DFT results

r2SCAN+SOC run on NbAuSe2 in P63/mmc, (10-10) surface, 8.9 Å film (remark: doubtful: it includes the strain energy of another functional's geometry) finished: γ_surf = 0.79 J/m²
WC run on TlFe2Se2 in No. 139, Zn_Fe, 1-in-10 replacement finished: total magnetic moment per cell = 30.76 Bohr magnetons, maximum site-projected spin moment = 3.124 Bohr magnetons
vdW-DF run on IrCoGeSi3 in No. 8 finished: density of electronic states g(E) within roughly 0.4 eV on either side of the Fermi level = 0.343 states/eV per atom
HSE12s run on IrTaSi in No. 62, Mo_Ta, 1-in-8 replacement finished: density of electronic states g(E) within roughly 0.4 eV on either side of the Fermi level = 0.237 states/eV per atom
PET-MAD-S 1.6 (machine-learned potential) run on PbN2S2 in No. 19, Cl_S (1-fold site), 1-in-16 replacement (remark: doubtful: it includes the strain energy of another functional's geometry) finished: ΔE_sub = 0.77 eV
r2SCAN-L run on CuIr4Y2P3 in No. 115, neutral v_Y, 40-atom simulation cell, with respect to the elemental phases (remark: doubtful: it includes the strain energy of another functional's geometry) finished: formation energy E_f = 3.87 eV
r²SCAN run on titanium monosilicide (TiSi) in No. 63, (010) surface, 4.7 Å thick film finished: workfunction = 3.61 eV
HSE06+D3(BJ) run on Hf5S2Se6Te2 in No. 156, P_Te (site 1 of 2), 1-in-6 replacement (remark: doubtful: it includes the strain energy of another functional's geometry) finished: ΔE_sub = 1.26 eV
r²SCAN run on IrCo2Ni2Al5 in P4mm finished: cell length a = 2.901 Å, length of lattice vector c = 14.26 Å
r²SCAN run on SnCu2Te3 in No. 44 finished: density of electronic states g(E) within roughly 0.4 eV on either side of the Fermi level = 0.169 states/eV per atom
GGA-PBEsol run on Cd2MgSeTe2 in No. 5, neutral Cd_i, 24-atom simulation cell, with respect to the elemental phases (remark: doubtful) finished: formation energy E_f = 1.17 eV
GGA-PBEsol run on Ga6Mn5 in No. 71 finished: computed band-gap energy = 0.00 eV